GGA-PBEsol run on PuSb2(1 1 0) surface (Cmce, orthorhombic), 6.5 Å film finished: work function Φ = 4.0 eV
DFT-LDA run on TiSiO4 (P63mc, hexagonal) (remark: doubtful: it includes the strain energy of another functional's geometry) finished: enthalpy of mixing ΔH_mix from the P63/mmc end members SiO2 and TiO2 = 0.695 meV per atom
BEEF-vdW run on CsAuH3(1 0 0) surface (I4/mmm, tetragonal), 12.5 Å film finished: valence band maximum below the vacuum level = 5.5 eV
WC run on Au2Ag (Cmcm), (100) surface, 10.2 Å film finished: calculated band-gap energy = 0.0 eV
GGA-PBEsol run on Sn3Ge7Si6 (Cm, monoclinic) finished: calculated energy gap between occupied and unoccupied states = 0.000 eV
r²SCAN run on BeHgS2(0 1 0) surface (Pmn21, orthorhombic), 7.6 Å film finished: specific surface energy = 0.3 J m-2
r²SCAN run on YCuP (I41md), (110) surface, 5.5 Å film finished: valence band maximum below the vacuum level = 3.5 eV
HSE run on Li2MgIn(1 1 0) surface (Fm-3m, cubic), 7.0 Å film finished: calculated band-gap energy = 0.0 eV